DFT results

[GGA-PBEsol] Ti2CoZn [P4/mmm]: D(E) averaged from about 0.2 eV below to about 0.2 eV above EF = 0.915 states/eV per atom, average Fermi velocity = 2.587 10⁵ m/s